Relaxed structures from a DFT study of the gas-phase protolysis TaH3Cp2 + N2H4 → TaH2(NH2NH)Cp2 + H2

They can include metastable forms and fragments. Learned potentials proposed many of the starting structures.

A free molecule (10 C, 15 H, 2 N and 1 Ta atoms, singlet), relaxed in ωB97X-D3(BJ):
28
pbc="F F F"
Ta 0.31 -0.162 0.271
C -0.88 1.709 1.364
H -1.859 1.516 1.793
C -0.629 2.065 0.025
H -1.382 2.244 -0.741
C 0.791 2.176 -0.133
H 1.31 2.489 -1.036
C 1.399 1.849 1.097
H 2.464 1.871 1.315
C 0.359 1.52 2.022
H 0.496 1.213 3.057
C -0.212 -0.59 -2.06
H -1.028 -0.046 -2.532
C -0.311 -1.845 -1.429
H -1.228 -2.41 -1.284
C 0.957 -2.188 -0.902
H 1.195 -3.084 -0.332
C 1.881 -1.168 -1.288
H 2.952 -1.17 -1.097
C 1.16 -0.182 -1.994
H 1.579 0.718 -2.438
H 1.936 -0.337 0.821
H 0.693 -1.193 1.651
N -1.427 -1.003 0.991
H -1.569 -1.654 1.745
N -2.611 -0.65 0.296
H -3.062 -1.47 -0.104
H -3.286 -0.215 0.922

A free molecule (10 C, 15 H, 2 N and 1 Ta atoms, singlet), relaxed in ωB97X-D3(BJ):
28
pbc="F F F"
Ta -0.149 -0.018 -0.02
C -1.178 2.101 0.568
H -2.219 2.3 0.326
C -0.053 2.396 -0.251
H -0.088 2.863 -1.233
C 1.116 2.002 0.45
H 2.142 2.109 0.104
C 0.716 1.464 1.704
H 1.378 1.092 2.483
C -0.698 1.53 1.773
H -1.315 1.149 2.584
C 1.643 -0.181 -1.652
H 2.55 0.409 -1.543
C 0.471 0.2 -2.355
H 0.314 1.137 -2.886
C -0.46 -0.871 -2.271
H -1.449 -0.901 -2.724
C 0.141 -1.91 -1.517
H -0.337 -2.845 -1.232
C 1.437 -1.488 -1.131
H 2.157 -2.073 -0.562
H 0.867 -0.876 1.132
H -1.845 0.026 -0.497
N -1.287 -1.341 1.078
H -2.277 -1.444 0.938
N -0.919 -2.25 2.116
H -0.189 -2.861 1.759
H -0.472 -1.72 2.86
